Computed values

formula  space group  system  theory  remark  surface energy per unit area [J/m^2]
Ba2Ru3O10  C2/m  (11-1) surface  DFT (r2SCAN)  -  0.70
(001) Ti2NbBi surface  No. 123  -  DFT (r2SCAN)  -  1.01
(100) Sc3Zn2Al surface  No. 65  -  DFT (PBEsol)  -  1.47
Na3GeTe3  P21/c  (100) surface  DFT (r2SCAN)  -  0.23
(201) ordered Zr0.25Ti0.75N surface  No. 65  -  DFT (r2SCAN)  -  1.45
Ta7Mo5  P4/mmm  (106) surface  DFT (r2SCAN)  -  2.82
(001) SrSc2Te4 surface  No. 62  -  DFT (r2SCAN)  -  0.54
(10-13) Hf2Zr3N4 surface  No. 164  -  DFT (r2SCAN)  -  1.63
(010) Cu2GeTeS2 surface  No. 44  -  r2SCAN+rVV10  -  0.57
(11-20) cinnabar-type HgSe surface  No. 154  -  r2SCAN+rVV10  -  0.37
(001) Mg3HfIr4 surface  No. 123  -  DFT (r2SCAN)  -  2.15
(301) Zr3Ru surface  No. 121  -  DFT (r2SCAN)  -  1.81
(021) ordered AgTe0.5S1.5 surface  No. 9  -  r2SCAN+rVV10  -  0.40
(131) Na2MnO3 surface  No. 12  -  r2SCAN+U  -  0.75
(10-1) Mg5Pd2Ga5 surface  No. 12  -  DFT (r2SCAN)  -  0.84
(100) Mg2Ge3O8 surface  No. 12  -  DFT (r2SCAN)  -  0.94
(50-52) PrRh6Ge4 surface  No. 187  -  DFT (r2SCAN)  -  1.75
(211) Sc4Te3 surface  No. 220  -  DFT (r2SCAN)  -  0.83
(10-1) Ho4MgS7 surface  No. 12  -  r2SCAN+rVV10  perhaps lowered by a distortion  0.86
(21-30) Sr3Rh(CN)3 surface  No. 176  -  DFT (r2SCAN)  -  0.63
(102) Al2GeS surface  No. 122  -  r2SCAN+rVV10  -  0.94
Li3PS4  Pmn21  (110) surface  r2SCAN+rVV10  -  0.34
(110) Sr2CeO4 surface  No. 55  -  r2SCAN+rVV10  -  1.20
(110) MnC6H2O4N2·2H2O surface  No. 2  -  DFT (r2SCAN)  -  0.20
(116) Sr2Cu2ZnO2S2 surface  No. 139  -  DFT (r2SCAN)  -  0.78
(01-1) MnFe4Ga surface  No. 2  -  DFT (r2SCAN)  -  1.91
Pb2SeI2  R-3m  (0001) surface  r2SCAN+rVV10  -  0.10
(10-17) rhombohedral LaCuO3 surface  -  -  r2SCAN+U  may be polar  1.38
(001) Mg2GaSbN4 surface  No. 31  -  DFT (r2SCAN)  may be polar  1.51
(010) Cs2BeO2 surface  No. 14  -  DFT (r2SCAN)  -  0.20
scheelite-type SrMoO4  I41/a  (001) surface  DFT (r2SCAN)  -  0.52
Hf4AlSi  I422  (112) surface  r2SCAN+rVV10  -  2.42